We ran r2SCAN on Pt6Cu5Si [Immm, #71] and found that its interband ε2 (3 eV) is 12 and its interband ε2 (5 eV) is 6.0.
When Pt7Ag5 [Pmm2, #25] is calculated with r2SCAN, the interband ε2 (3 eV) is 10 and the interband ε2 (5 eV) is 4.8.
We ran r2SCAN on Ca2PtGeSi2 [Fmmm] and found that its interband ε2 (3 eV) is 12 and its interband ε2 (5 eV) is 5.8.
We ran r2SCAN+rVV10 on AuSbSe [Cm, #8] and found that its interband ε2 (3 eV) is 17 and its interband ε2 (5 eV) is 6.9.
We ran r2SCAN on antiperovskite Sc3InC and found that its interband ε2 (0.5 eV) is 23, its interband ε2 (0.75 eV) is 18, its interband ε2 (1 eV) is 16, its interband ε2 (1.25 eV) is 14, its interband ε2 (1.5 eV) is 15 and its interband ε2 (2 eV) is 13.
When Sc3GeN [Pm-3m, #221] is calculated with r2SCAN, the interband ε2 (0.5 eV) is 2.2, the interband ε2 (0.75 eV) is 2.3, the interband ε2 (1 eV) is 20, the interband ε2 (1.25 eV) is 35, the interband ε2 (1.5 eV) is 22 and the interband ε2 (2 eV) is 6.5.
When Ag8In2Ga3 [P2/m, #10] is calculated with r2SCAN, the interband ε2 (3 eV) is 7.2 and the interband ε2 (5 eV) is 3.3.
When PdPt5Ga2 [Pbam] is calculated with r2SCAN, the interband ε2 (0.5 eV) is 23, the interband ε2 (0.75 eV) is 26, the interband ε2 (1 eV) is 28, the interband ε2 (1.25 eV) is 25, the interband ε2 (1.5 eV) is 28 and the interband ε2 (2 eV) is 41.
We ran r2SCAN on InTiS2 [R-3m, #166] and found that its interband ε2 (0.5 eV) is 22, its interband ε2 (0.75 eV) is 24, its interband ε2 (1 eV) is 29, its interband ε2 (1.25 eV) is 17, its interband ε2 (1.5 eV) is 12 and its interband ε2 (2 eV) is 10.
We ran r2SCAN on Ti6Fe5Ru [Immm] and found that its interband ε2 (3 eV) is 31 and its interband ε2 (5 eV) is 11.
We ran r2SCAN on ScTaNb4 [P-1, #2] and found that its interband ε2 (0.5 eV) is 119, its interband ε2 (0.75 eV) is 74, its interband ε2 (1 eV) is 54, its interband ε2 (1.25 eV) is 40, its interband ε2 (1.5 eV) is 33 and its interband ε2 (2 eV) is 18.
We ran r2SCAN on CaRhZn [Pnma, #62] and found that its interband ε2 (3 eV) is 10 and its interband ε2 (5 eV) is 4.1.
When TaPd8Al2 [Immm, #71] is calculated with r2SCAN, the interband ε2 (3 eV) is 20 and the interband ε2 (5 eV) is 6.3.
When MnFe3 [Fm-3m, #225] is calculated with r2SCAN, the interband ε2 (0.5 eV) is 87, the interband ε2 (0.75 eV) is 37, the interband ε2 (1 eV) is 17, the interband ε2 (1.25 eV) is 13, the interband ε2 (1.5 eV) is 12 and the interband ε2 (2 eV) is 13.
When Zr5NbN6 [C2/m, #12] is calculated with r2SCAN, the interband ε2 (0.5 eV) is 137, the interband ε2 (0.75 eV) is 123, the interband ε2 (1 eV) is 39, the interband ε2 (1.25 eV) is 17, the interband ε2 (1.5 eV) is 9.1 and the interband ε2 (2 eV) is 3.8.
When LaPdBi2 [P4/nmm, #129] is calculated with r2SCAN+rVV10, the interband ε2 (3 eV) is 11 and the interband ε2 (5 eV) is 7.6.
We ran r2SCAN on MnNiCu2 [I4/mmm, #139] and found that its interband ε2 (0.5 eV) is 14, its interband ε2 (0.75 eV) is 17, its interband ε2 (1 eV) is 14, its interband ε2 (1.25 eV) is 21, its interband ε2 (1.5 eV) is 20 and its interband ε2 (2 eV) is 22.
We ran r2SCAN on HfNb4In [Cmmm, #65] and found that its interband ε2 (0.5 eV) is 85, its interband ε2 (0.75 eV) is 70, its interband ε2 (1 eV) is 55, its interband ε2 (1.25 eV) is 45, its interband ε2 (1.5 eV) is 33 and its interband ε2 (2 eV) is 23.
We ran r2SCAN on LaRhAuAl2 [P4/nmm, #129] and found that its interband ε2 (0.5 eV) is 65, its interband ε2 (0.75 eV) is 46, its interband ε2 (1 eV) is 43, its interband ε2 (1.25 eV) is 30, its interband ε2 (1.5 eV) is 22 and its interband ε2 (2 eV) is 16.
We ran r2SCAN+rVV10 on BaAuBi2 [Cmcm] and found that its interband ε2 (0.5 eV) is 33, its interband ε2 (0.75 eV) is 19, its interband ε2 (1 eV) is 15, its interband ε2 (1.25 eV) is 10, its interband ε2 (1.5 eV) is 11 and its interband ε2 (2 eV) is 13.
We ran r2SCAN on Mn2NiAl [F-43m] and found that its interband ε2 (0.5 eV) is 24, its interband ε2 (0.75 eV) is 26, its interband ε2 (1 eV) is 30, its interband ε2 (1.25 eV) is 23, its interband ε2 (1.5 eV) is 19 and its interband ε2 (2 eV) is 14.
When ScTiRhPt [F-43m] is calculated with r2SCAN, the interband ε2 (0.5 eV) is 66, the interband ε2 (0.75 eV) is 38, the interband ε2 (1 eV) is 25, the interband ε2 (1.25 eV) is 15, the interband ε2 (1.5 eV) is 12 and the interband ε2 (2 eV) is 6.4.
When Mg4IrCu [I422, #97] is calculated with r2SCAN, the interband ε2 (3 eV) is 12 and the interband ε2 (5 eV) is 4.2.
When La3In4 [Cmcm, #63] is calculated with r2SCAN, the interband ε2 (3 eV) is 10 and the interband ε2 (5 eV) is 6.8.